Calculated properties

[r²SCAN with HSE06 band edges] Sn7Ti3O20 in Cmmm, no. 65, chromium on the tin site (Cr_Sn), site 4l at 0 0.5 0.1: E_ZPL (electron capture, initial charge 0) = 1.97 eV, Franck–Condon shift for electron capture at charge 0 = 0.79 eV, mean energy of the phonons coupled to electron capture by a center of charge 0 = 78 meV, HR factor S, lower limit (e⁻ capture, charge state 0) = 10.0, classical nonradiative multiphonon (NMP) barrier for electron capture in charge state 0 = 0.44 eV, luminescence band maximum for radiative capture of an electron by the defect with charge 0 = 1.18 eV
[DFT-HSE06] C-type yttrium(III) oxide, silicon on the yttrium site adjacent to a missing yttrium atom (Si_Y–v_Y) (remark: Si_Y–v_Y(+2) can rearrange into a lower defect; the host may rearrange around Si_Y–v_Y(+2); a lower state of Si_Y–v_Y(+2) may be missing): magnetic moment (q = +2) = 2 Bohr magnetons
[DFT-r2SCAN] orthorhombic magnesium tin nitride, neutral missing tin atom (v_Sn), Sn-rich: change in total magnetic moment = 0.0 Bohr magnetons
[DFT-r2SCAN] murchisite (Cr5S6) in P-31c, no. 163: closest Cr–S contact distance = 2.43 Å
[DFT-r2SCAN] AuLiS(111) surface in Fddd, no. 70, top layer a half-occupied layer of Au, then Li, from the bulk band edges: electron affinity (EA) = 3.36 eV
[DFT-r2SCAN] 3C-carborundum in F-43m, no. 216, carbon on the silicon site adjacent to carbon on the silicon site (C_Si–C_Si): (2+/+) CTL above the VBM = -0.18 eV, (+/0) CTL above the VBM = 0.00 eV
[r²SCAN with HSE06 band edges] Sr2NdTaO6 in P21/c, Ti on Ta's site (remark: further charges may be stable): N_unpaired (q = +1) = 0.00, N_unpaired (q = 0) = 1, N_unpaired (q = -1) = 0.00, N_unpaired (q = -2) = 1
[r²SCAN+rVV10 with HSE06 band edges] γ-Sr2GeSe4, selenium on the germanium site (Se_Ge), in the growth that favours it most: formation energy (E_F = E_g/2) = 1.87 eV